When the (110) surface of PdSeO4 (space group C2/c) (ending in half a plane of Pd over 2 O, from the bulk band edges) is calculated with HSE06 hybrid DFT, the ionisation energy is 8.0 eV.

We ran r2SCAN meta-GGA on the (011) ScVPt2Sn2 surface (space group No. 31) (terminated by ScPt0.5 (out of ScPtSn) over Sn, from the bulk band edges) and found that its ionisation energy is 3.3 eV.

We ran HSE06 hybrid DFT on the (010) brownmillerite Sr2In2O5 surface (terminated by half a plane of O over O, from the bulk band edges) and found that its ionisation energy is 6.2 eV.

When the (001) BaB4O7 surface (space group No. 62) (terminated by 4 O over BaB4O3, from the bulk band edges) is calculated with HSE06 hybrid DFT, the ionisation energy is 7.8 eV.